Computed values

crystal, symmetry, experiment, theory, shear modulus [GPa], Young's modulus [GPa]
CsSnSb, Pnma, -, r2SCAN, 5, 12
Pt3Se2Tl2, R-3m, -, r2SCAN, 13.2, 35
ScZrTc3Ru, P63mc, -, r2SCAN, 56, 154
ZnGe(BO3)2, R-3, -, r2SCAN, 91, 235
Ba2Ca3Cu4HgO10, P4/mmm, -, r2SCAN+U, 43, 113
BiBrSe, Pnma, -, r2SCAN+D4, 7, 19
Be3CN6Si4, R3, -, r2SCAN, 186, 440
delafossite AgInO2, -, -, r2SCAN, 32, 88
GaNiPd2Te2, P63/mmc, -, r2SCAN, 19, 49
ScSbO4, I41md, -, r2SCAN, 95, 245
Nb3P, I-4, -, r2SCAN, 78, 207
hexagonal MoP, -, -, r2SCAN, 146, 362
Ge2W, I4/mmm, -, r2SCAN, 154, 365
LiO3V, C2/c, -, r2SCAN, 15, 37
Al4BeSb4Te4Zn3, Pm, -, r2SCAN+rVV10, 30, 76
MoO4Rb3, P21/c, -, r2SCAN+U, 9, 23
AlFeN2, P-4m2, -, r2SCAN, 95, 245
AsLaP2Si, Pna21, -, r2SCAN, 42, 103
NH4GeBO4, Pna21, -, r2SCAN, 47, 116
CoNi3Si8, Pm-3m, -, r2SCAN, 86, 222
CaRe6Si4, P-6m2, -, r2SCAN, 112, 291
AlN, Pnnm, "AlN (P63mc): shear modulus = 128 GPa (isotropic average); AlN (phase not stated): Young's modulus = 320 GPa (ceramic, density 3.0 g/cm3)", r2SCAN, 126, 314
Ag2HgSiTe4, I-42m, -, r2SCAN+rVV10, 14, 38
Ba4IrPt, R-3m, -, r2SCAN, 6, 16
Pa2Te, P4/nmm, -, r2SCAN+D4, 35, 92
ScZr2, Cmcm, -, r2SCAN, 35, 91
Ga2Ge2Ir2RuZn, Pnn2, -, r2SCAN, 85, 221
HoMgSc, Pnma, -, PBEsol, 23, 58
AgNbO3, R3c, -, r2SCAN+rVV10, 37, 103
GeSi3C4, Pmn21, -, r2SCAN, 191, 444
As5CaCo4GeNaTi2W2, Pm, -, r2SCAN, 58, 148
Sc3PbBiTe, P63mc, -, r2SCAN+rVV10, 28, 74